Task: estimate the DFT (PBEsol) result for CdSn2Se2Te in I4/mmm.
Answer: volume 26.6 Å³/atom

Task: estimate the HSE12s result for VCo2Sn in Fm-3m (remark: doubtful: the cell isn't fully relaxed).
Answer: bulk modulus 112 GPa

Q: What does MS-PBEl give for ZnAl₂O₄ in P-42m, tetragonal (remark: doubtful)?
A: The hole mass (harmonic mean over directions) is 4.693 m_e.

Task: estimate the DFT (PBEsol) result for H₆VO₃F₃ in R3m, rhombohedral (at 1.5 GPa).
Answer: largest spin moment on one atom 1.843 μB

Task: estimate the evGW0@PBEsol result for MgZn₅S₆ in C222, orthorhombic.
Answer: computed smallest direct gap 3.693 eV and median energy of the optical transitions 7.772 eV

Task: estimate the MACE-MPA-0 (machine-learned potential) result for In₅Ga₂Sb₇ in R3m, rhombohedral.
Answer: formation energy -0.12 eV/atom

Q: What does DFT (PBEsol) give for Ni2N in Pbcn?
A: The elastic Debye temperature is 344.4 K.

Measurements on Mg2SnS4 (orthorhombic, Pnma) find a band gap of 2.05 eV (approximate).
Task: estimate the HSE06 hybrid DFT result for Mg2SnS4 in Fd-3m.
Answer: computed band gap 1.55 eV